We ran scalar-relativistic LDA on a single gas-phase pair of neutral Sr and Sn atoms (lowest-lying state found, central collision (b = 0), energy in the centre-of-mass frame) (remark: not checked against measurements) and found that its distance of closest approach (at 1000 eV) is 0.691 Å and its distance of closest approach (at 3000 eV) is 0.4855 Å.

When the band of the Si-O stretch of OH bonded to Hf and Si (mixed with the motion of the slab's own bonds; one mode per cell) at the reacting site before the step Hf-O-H* + SiH3(NiPr2) → Hf-O-SiH3* + HNiPr2 (earlier: HfCl4 binds at O-H and loses Cl as HCl, then H2O replaces the grafted group's Cl with OH, releasing HCl (three times)) on SiO$_2$(101) (α-cristobalite, 4.9 single silanols/nm²) (cell covering 1.6 square nanometres) is calculated with r2SCAN+rVV10, the mean length of the stretching bonds is 1.668 Å, the Cartesian force constant between the bond's two atoms (along the bond) is 19.9 eV/Å² and the share of the named motion in the band is 41 %.

When a ferroelectric o-phase (Pca21) ZrO$_2$ (001) layer between two grounded Mo (110) contacts (monodomain film of 6 cation layers, body-centered cubic molybdenum strained to match it, abrupt interfaces, cubic fluorite as the nonpolar reference) is calculated with PBEsol with a finer k-mesh on r2SCAN+rVV10 geometries (remark: the same calculation in HSE06 missed its lab check; the film is so thin that its interfaces distort its middle), the electron barrier (interface that the polarization points away from) is 1.18 eV, the electron barrier (interface that the polarization points toward) is 1.10 eV, the hole barrier (interface that the polarization points away from) is 2.70 eV and the hole barrier (interface that the polarization points toward) is 2.79 eV.

When substitutional Sb on the N site (SbN) in wurtzite aluminium nitride (ground-state structure at each charge state q) is calculated with r²SCAN (remark: not checked against measurements), the transition level above valence band (+2/+1) is 0.93 eV, the pressure coefficient of the transition level's height above the valence band (+2/+1) is 6 meV/GPa and the pressure coefficient of the transition level's depth below the conduction band (+2/+1) is 36 meV/GPa.

When Br_Si in the surface plane of C54-TiSi$_2$(111) (Si termination) (lattice parameters a < b < c, Br moves off the lattice site on relaxation) is calculated with r2SCAN+rVV10 on rescaled rev-vdW-DF2 geometries (remark: the same calculation in rev-vdW-DF2 missed its lab check on pure metals; the clean surface is partly reconstructed), the substitution energy (Br taken from gaseous HBr minus ½ H2, Si returned to solid Si) is -1.40 eV and the segregation energy (from the like site 4.4 Å deep, negative if this site is favored) is -3.75 eV.

When an O atom (bonded to 2 In and 2 Zn; 2.57 Å from the defect) at an O vacancy (charge +2; the missing O was bonded to 4 In; nearest metals In at 2.1 Å, In at 2.2 Å, In at 2.4 Å, In at 2.8 Å and Zn at 3.0 Å) in amorphous InZnO_x (In/Zn = 1/2) is calculated with LAK on r2SCAN geometries (remark: such values missed their lab check; a learned potential made the glass; includes a lasting rearrangement of the glass), the quadrupole coupling C_Q of ¹⁷O is 3.55 MHz.

When the gas-phase reaction WHCl4 → WCl3 + HCl is calculated with transition-state theory on CCSD(T)//PBE0-D3(BJ) (remark: not checked against measurements; a large T1 diagnostic; the program warned about an electronic state; the products need a change of spin), the log10 of the high-pressure rate constant in s⁻¹ (200 °C) is -5.9, the log10 of the high-pressure rate constant in s⁻¹ (300 °C) is -2.4 and the log10 of the high-pressure rate constant in s⁻¹ (400 °C) is 0.1.

We ran r2SCAN+rVV10 on the etch reaction Rh(s) + 2 Hacac(g) → Rh(acac)2(g) + H2(g) of crystalline Rh [Fm-3m] and found that its overall reaction energy per atom removed is 1.92 eV.

We ran PBE0-D3(BJ)//ωB97X-D3(BJ) on the gas-phase dissociative electron attachment e⁻ + AlCl2(NSi2H6) → AlCl2 + NSi2H6⁻ (remark: not checked against measurements) and found that its thermochemical threshold energy at 0 K is 1.72 eV.

We ran r2SCAN+rVV10//rev-vdW-DF2 on Cu(acac)2 adsorbed on Al-terminated θ-CuAl2(001) precovered with 1.6 acac per nm² (1.83 nm² cell, acac: acetylacetonate) (remark: the same calculation in rev-vdW-DF2 missed its lab check on clean surfaces; the surface itself rearranges; the layer rearranges into a higher form than its reference, and a lower one may exist; it may split as it lands) and found that its adsorption energy (negative if bound) is -4.18 eV.

We ran PBE0-D3(BJ) on the gas-phase reaction Al(SMe)3 → Al(SMe)2 + SMe (remark: not checked against measurements) and found that its bond dissociation enthalpy at 298 K is 354.2 kJ/mol and its reaction entropy at 298 K and 1 bar is 181 J/(mol K).

When a Cl interstitial (Cl$_\text{i}$) in rhombohedral dibismuth tritelluride is calculated with HSE06 (remark: a lower state may be missing; spin-orbit coupling matters here, and is left out; this method missed its lab check), the transition level above valence band (+1/-1) is 0.38 eV and the transition level below conduction band (+1/-1) is 0.45 eV.

When SiH$_2$ on the bare RuAl(110) surface (not dissociated, surface concentration 1.00E14 cm-2) is calculated with rev-vdW-DF2 (remark: at best metastable, as a reacted form is lower in r2SCAN+rVV10), the shortest bond from adsorbate Si to surface Ru is 2.41 Å.

When gaseous MoCp(CO)2(NO) is calculated with ωB97X-D3(BJ), the dipole moment is 3.64 D.

We ran r²SCAN on slip by 1/2[110] on (001) in MgO [Fm-3m] (between atomic planes 2.10 Å apart) (remark: not checked against measurements) and found that its unstable stacking fault energy (relaxed only along the normal) is 2037 mJ/m², its fraction of the slip at the energy's maximum (relaxed only along the normal) is 0.5 and its greatest restoring stress (relaxed only along the normal) is 27.63 GPa.

When the gas-phase reaction Al(CH3CH(CH3)O)(CH3)2 + SiH3NHSiH3 → Al(CH3CH(CH3)O)(N(SiH3)2)(CH3) + CH4 (second reactant: a molecular model of an imide bridge; surface modeled: silicon nitride) is calculated with transition-state theory with Eckart tunneling on PBE0-D3(BJ)//ωB97X-D3(BJ) (remark: not checked against measurements), the log10 of the rate constant in cm³ molecule⁻¹ s⁻¹ (100 °C, high-pressure limit) is -17.7, the log10 of the rate constant in cm³ molecule⁻¹ s⁻¹ (200 °C, high-pressure limit) is -17.5, the log10 of the rate constant in cm³ molecule⁻¹ s⁻¹ (300 °C, high-pressure limit) is -17.3 and the log10 of the rate constant in cm³ molecule⁻¹ s⁻¹ (400 °C, high-pressure limit) is -17.1.

When the gas-phase dissociative ionization e⁻ + MoCpCl(CO) → MoCl(CO)⁺ + Cp + 2 e⁻ is calculated with PBE0-D3(BJ)//ωB97X-D3(BJ) (remark: not checked against measurements), the thermochemical threshold energy at 0 K is 11.80 eV.

We ran PBEsol with spin–orbit coupling + Landauer transport on the (334)[1-10] symmetric tilt grain boundary in C11b WSi2 (remark: the same calculation in r2SCAN missed its lab check on pure metals' clean boundaries; sensitive to the cell, as the crystal has few channels) and found that its specific resistance is 15.3 fΩ m², its mean electron reflection probability is 69.1 % and its Landauer conductance per area is 0.04522 ×10¹⁵ S/m².

When gaseous MoO2ClI (name: chloroiododioxomolybdenum) is calculated with PBE0-D3(BJ)//ωB97X-D3(BJ) (remark: not checked against measurements; includes a large, rough spin-orbit shift), the adiabatic ionization energy is 10.10 eV.

We ran rev-vdW-DF2 on the reaction Rh(CH2CHCH2)(CO)* → Rh(CO)* + CH2CHCH2* on Al/Rh-terminated RhAl(110) (remark: close to its periodic image, so may depend on the cell's size) and found that its Rh-C distance in the transition state (breaking bond) is 3.56 Å, its magnitude of the transition state's imaginary frequency (rigid slab) is 96 cm-1, its net Bader charge on the adsorbate in the transition state is -1.51 e and its zero-point correction to the forward barrier is -0.07 eV.

When the gas-phase reaction Ti(NEt2)4 + NH3 → Ti(NH2)(NEt2)3 + HNEt2 is calculated with PBE0-D3(BJ) (remark: not checked against measurements; the barrier from the reactants' complex may be much higher), the activation enthalpy at 298 K (one step, from separated reactants) is 56.8 kJ/mol and the activation entropy at 298 K and 1 bar (one step, from separated reactants) is -182 J/(mol K).

We ran HSE06 on r2SCAN geometries on an O atom (bonded to 2 In and 1 Ga at 1.85 to 2.08 Å) in InGaZnO$_4$ (amorphous) (quenched sample no. 8, free of defects) (remark: such values missed their lab check; a learned potential made the glass) and found that its quadrupole coupling C_Q of ¹⁷O is 4.78 MHz.

We ran DD-RSH-CAM on interstitial Ru in cubic SrTiO3 [Pm-3m] (remark: a lower state may be missing; a charge may not be stable; this method missed its lab check on levels) and found that its emission width at 300 K (hole capture at charge +2) is 0.74 eV.

When a ferroelectric o-phase (Pca21) Hf$_{0.5}$Zr$_{0.5}$O$_2$ (001) layer between two grounded Mo (110) contacts (8 cation planes thick, ordered alloy, bcc Mo strained to fit the film, abrupt single-domain model, polarization counted from cubic fluorite, with 1/6 O removed for each outermost cation at its top interface, at the top electrode) is calculated with RPBE on r2SCAN+rVV10 geometries (remark: the same calculation in r2SCAN+rVV10 missed its lab check; includes any change in the interface's bonding), the change in the electron barrier on polarization switching (pointing away from the electrode minus toward it) is 0.17 eV.